| formula | space group | case | method | remark | result |
|---|---|---|---|---|---|
| Sr$_{5}$La | P4/mmm | - | r2SCAN-L | - | density of states within about 0.2 eV of the Fermi energy 1.588 states/eV per atom |
| YPS (Y$_{2}$Si$_{2}$O$_{7}$) | Fd$\bar{3}$m | -0.5% uniaxial strain parallel to [110] | DFT (PBEsol) | doubtful | direction-averaged hole mass m$_{h}$ (harmonic mean) 1.452 m_0 |
| BTe3O3F15 | P63/m | +3% biaxial strain in the (0001) plane | PET-OMAD-S+D3(BJ) (machine-learned potential) | - | E$_{strain}$ 2.105 meV/atom; average in-plane stress (σ$_{xx}$ + σ$_{yy}$)/2 (tensile > 0) 0.591 GPa |
| IrCo$_{4}$Rh$_{2}$ | R3m | - | DFT (PBEsol) | - | average volume per atom 12 Å^3/atom |
| ordered Mg$_{2}$Ga$_{0.5}$In$_{2.5}$ | P4/mmm | - | DFT (PBEsol) | - | enthalpy of formation -0.1 eV per atom |
| Nb$_{2}$MoCo | P4/mmm | - | PBEsol+SOC | - | density of states within about 0.2 eV of the Fermi energy 0.904 states/eV per atom; largest on-site spin moment 0.868 μ_B; highest atom-resolved orbital moment m$_{L}$ in absolute value 0.062 μ_B |
| MoRu$_{6}$Co | Cmm2 | -1.6% uniaxial strain parallel to [010] | r2SCAN meta-GGA | - | average volume per atom 13 Å^3/atom |
| BaPrAlO$_{4}$ | I4mm | - | DFT-LDA | - | largest on-site spin moment 1.965 μ_B |
| Ni$_{3}$Ag$_{2}$Cu$_{2}$ | C2/m | - | EAM (force field) | - | shear modulus (VRH average) 30.15 GPa; modulus of elasticity (Hill average) 82.90 GPa; Poisson's ratio from the Hill-averaged bulk and shear moduli 0.375; longitudinal sound velocity v$_{l}$ (polycrystalline) 4.046 km s⁻¹; transverse elastic wave velocity in the polycrystal 1.810 km s⁻¹; elastic Debye temperature θ$_{D}$ 256.1 K |
| TaPt2 | Fd-3m | - | DFT-LDA | doubtful: it includes the strain energy of another functional's geometry | enthalpy of formation -0.3 eV per atom |
| KTlCdSnTe$_{4}$ | I222 | - | revTPSS | - | direction-averaged hole mass m$_{h}$ (harmonic mean) 0.628 m_0 |
| TlInCl$_{6}$ | C2 | -3.6% biaxial (001) strain at constant perpendicular cell length | mBEEF | - | effective mass of electrons 1.07 m_0 |
| Ba$_{2}$MnZn$_{2}$As$_{2}$O$_{2}$ | I4/mmm | spins antiparallel between neighbouring (110) planes | WC | - | density of states within about 0.4 eV of the Fermi energy 0.142 states/eV per atom; largest on-site spin moment 4.154 μ_B |
| VW$_{3}$Se$_{5}$Te$_{3}$ | P3m1 | - | r2SCAN+rVV10 | - | density of states within about 0.4 eV of the Fermi energy 0.461 states/eV per atom; spin polarization ratio near the Fermi energy 23.06 %; largest on-site spin moment 1.504 μ_B |
| SrEu$_{3}$Mg$_{4}$ | P4/mmm | - | DFT (PBEsol) | - | average volume per atom 32 Å^3/atom |
| TiIn$_{2}$AlO$_{6}$ | R3 | ε$_{biax}$ = -2% in the (0001) plane | LAK | - | magnetic moment 0.1 Bohr magnetons per atom |